DFT results

When AlIrNiTi (space group F-43m) is calculated with r2SCAN, the C11 is 276 GPa, the C12 is 179 GPa and the C44 is 133 GPa.

We ran HSE06 on CaCl2-type calcium dibromide (space group Pnnm) and found that its theoretical band gap E<sub>g</sub> is 5.9 eV.

When Cr<sub>4</sub>FeF<sub>12</sub> (space group Immm) is calculated with r2SCAN+U, the principal EFG component V<sub>zz</sub> at the Fe site is 21.1 ×10²¹ V/m², the Fe quadrupolar asymmetry parameter η<sub>Q</sub> is 0.16, the principal EFG component V<sub>zz</sub> at the Cr site is 3.03 ×10²¹ V/m², the Cr quadrupolar asymmetry parameter η<sub>Q</sub> is 0.31, the magnitude of the Cr quadrupole coupling constant is 11.0 MHz and the highest Cr NQR frequency is 5.58 MHz.

We ran r2SCAN+rVV10 on TbNdRb<sub>2</sub>S<sub>4</sub> (space group P2/m) (remark: 4f levels left out) and found that its energy above the convex hull is 4 meV/atom and its density ρ is 4.45 g/cm3.